- amorphous In-Ga-Zn oxide (In:Ga:Zn = 2:1:1), Zn atom (bonded to 4 O; 2.59 Å from the defect) at interstitial H (charge +1; as a hydroxyl; nearest metals Zn at 2.6 Å, In at 2.7 Å, In at 3.0 Å, In at 3.0 Å and In at 3.0 Å): LAK on r2SCAN geometries (remark: such values missed their lab check; a learned potential made the glass; includes a lasting rearrangement of the glass; the sign means little, as η is near 1) zinc-67 quadrupolar coupling C_Q -16.8 MHz
- bare Si(111), with adatoms and rest atoms (2×2), surface Si atom (bonded to 3 Si, and to Cl of the adsorbate; 0.2 Å above the adsorbate-free surface's top heavy atom) beside reacted SiH2Cl2 (split into ClH2Si (on Si) and Cl (on Si)), coverage 0.65 per nm²: r2SCAN on r2SCAN+rVV10 geometries (remark: the real surface's full reconstruction is left out; other products may be lower) Si Bader charge (ground state) 0.72 e, Si Bader charge (core-hole state, incl. hole charge) -0.19 e
- CH2CH* → CH2C* + H* on the Al-terminated NiAl(100) surface: optB88-vdW//rev-vdW-DF2 (remark: the same calculation in rev-vdW-DF2 missed its lab check) ETS − EIS, with the adsorbed reactant as initial state 1.47 eV
- bare tetragonal W2N(001), of the β-Mo2N type, etch step NF3(g) → 2 F (each on 1 W) + NF (on 1 W) (NF3 breaking its N-F bond), 1.46 nm² surface cell: rev-vdW-DF2//r2SCAN+rVV10 (remark: not checked against measurements; its electronic state is in doubt; the surface is metastable, as it has a lower form) reaction energy referenced to the separated reactants -7.88 eV
- bare Ag(111) surface, reaction CoCp(CO)2 → Co(C5H5)(CO)* + CO* (dissociative adsorption), 1.15 nm² surface cell: RPBE//r2SCAN+rVV10 (remark: not checked against measurements) pre-reaction adsorption energy, negative when bound 0.51 eV, energy of reaction, from isolated reactants to product 1.50 eV, reaction energy at the most stable site found, from separated reactants to product 1.53 eV
- adatom of Al on the S face of free-standing Janus 2H-WSSe monolayer: HSE06 (remark: a carrier spreads over the cell; such sites, shapes and spins missed their lab check) total spin moment, charge state 0 1 μ_B, Al–S bond length to the nearest neighbor (q = 0) 2.63 angstrom, Al height above the top atomic layer in charge state 0 1.81 angstrom, Al Bader charge, charge state 0 0.94 e
- fluorinated wz-ZnO(10-10), 11.9 F nm⁻², ligand transfer F* + SiHCl(CH3)2 → Cl* + SiHF(CH3)2, which hands Cl to a top Zn atom (originally bonded to 4 F and 1 O), 1.34 nm² surface cell: ωB97M-V//r2SCAN+rVV10 (remark: r2SCAN+rVV10 missed its lab check on barriers; a lower path may exist; a more strongly bound state lies off this path; the surface is metastable, as it has a lower form) maximum energy climb along the path through desorption, from any state to a later one 0.53 eV
- diamond-cubic germanium (No. 227), Cr interstitial (Cr_i), at the measured lattice, charge +1, spin 5/2, about Td symmetry, nucleus: Ge with 4 Ge at 2.45 Å, 4.71 Å from the atom with the most spin, mean of 12 alike: DD-PBE0 on HSE06 geometries (remark: the isotropic part lacks core polarization) a_iso(⁷³Ge) -1.75 MHz, anisotropic ⁷³Ge hyperfine coupling constant b (A∥ = a + 2b) -0.06 MHz
- β-gallium(III) oxide (No. 12), Ga-site Ir (Ir_Ga), charge +1, spin 1/2, on the Ga site with 6 O at a mean 2.00 Å, about Cs symmetry, nucleus: Ir with 6 O at 1.95 to 2.04 Å, part of the defect and with the most spin: HSE06 spin density integrated over the atom's Voronoi cell 0.711 electrons, s-projected spin magnetization within the atom's PAW sphere 0.048 electrons, p contribution to the site's PAW-sphere spin magnetisation 0.004 electrons, Nd↑ − Nd↓ in the atom's PAW sphere 0.709 electrons
- aniline adsorbed on bare Re(0001), coverage 0.95 per nm², intact: r2SCAN+rVV10 length of the shortest adsorbate-to-surface C-Re bond 2.19 angstrom, length of the shortest adsorbate-to-surface N-Re bond 2.30 angstrom, largest C-C bond length change upon adsorption 0.061 angstrom, largest Δd(C-N) on adsorption 0.030 angstrom, largest Δd(C-H) on adsorption 0.013 angstrom
- gaseous V(NCO)4, name: tetrakis(isocyanato)vanadium: ωB97X-D3(BJ) center-to-ligand V-N separation 1.823 angstrom, smallest N–V–N bond angle 106 degrees, largest nitrogen–vanadium–nitrogen bond angle 111 degrees
- Ir(111)-(2×2) with 0.25 ML of O in fcc sites, surface Ir atom (bonded to 9 Ir, and to O and C of the adsorbate; 1.3 Å below the adsorbate-free surface's top heavy atom) beside reacted Cr(CO)6 (split into C4CrO4 (on Ir), CO2 (with O from the slab, with no bond to the surface) and CO (on Ir)), coverage = 0.98/nm2: RPBE ΔSCF on r2SCAN+rVV10 geometries (remark: its lab check passed, but had no case like this; other products may be lower) binding energy of the Ir 4f7/2 photoemission line (zero at the Fermi level, calibrated using one measured line) 60.49 eV, Ir 4f7/2 relative binding energy (substrate line set to zero) -0.32 eV
- amorphous 1:3:6 indium-gallium-zinc oxide, In atom (neighbours O at 2.05, 2.05, 2.10 and 2.17 Å; nearest metal Ga at 3.22 Å; 2.55 Å from the defect) at an O vacancy (charge +2; the missing O was bonded to 3 In and 1 Zn; nearest metals Zn at 2.4 Å, In at 2.4 Å, In at 2.5 Å, In at 2.7 Å and In at 2.9 Å): LAK ΔSCF on r2SCAN geometries (remark: not checked against measurements; a learned potential made the glass; includes a lasting rearrangement of the glass; without the cell's charged background, about 0.2 eV higher per unit of positive charge) ΔBE(In 3d) relative to the In mean in the defect-free film 0.67 eV
- the gas-phase ligand exchange SiH2Cl2 + Si(CH3)3(N(CH3)2) → SiHCl2N(CH3)2 + SiH(CH3)3: transition-state theory with Eckart tunneling on PBE0-D3(BJ)//ωB97X-D3(BJ) (remark: not checked against measurements; part of the path wasn't followed, so the barrier may be higher) log10 k at 100 °C (high-pressure limit, k in cm³ molecule⁻¹ s⁻¹) -28.5, log10 k at 200 °C (high-pressure limit, k in cm³ molecule⁻¹ s⁻¹) -26.0, log10 k at 300 °C (high-pressure limit, k in cm³ molecule⁻¹ s⁻¹) -24.3, log10 k at 400 °C (high-pressure limit, k in cm³ molecule⁻¹ s⁻¹) -23.1
- GaAlAs2 in the P-4m2 structure with 1.56% substitution of As by S (3.4×10²⁰ cm⁻³), periodically doped ordered alloy, neutral impurities, r2SCAN cell parameters from before doping, excluding SOC: r²SCAN (remark: the same calculation in HSE06 missed its lab check; the sampled k-points may miss some valleys) height of the Fermi level above the valence band top 1.767 eV, increase in the optical gap ΔEg,opt 0.275 eV, electron optical effective mass 0.279 mₑ, ħω_p 1.30 eV
- amorphous ternary oxide containing indium and zinc in a mole ratio of 1 to 5, O atom (bonded to 2 In and 2 Zn; 3.62 Å from the defect) at an O vacancy holding one H (charge -1; as H on metal; the missing O was bonded to 1 In and 3 Zn; nearest metals Zn at 1.8 Å, Zn at 2.0 Å, Zn at 2.2 Å, In at 2.7 Å and Zn at 3.0 Å): LAK on r2SCAN geometries (remark: such values missed their lab check; a learned potential made the glass; it may ionize in a larger cell; metals trap two of the electrons, and in HSE06 such forms are almost never as stable as charge +1; includes a lasting rearrangement of the glass; the sign means little, as η is near 1) C_Q(¹⁷O) 1.55 MHz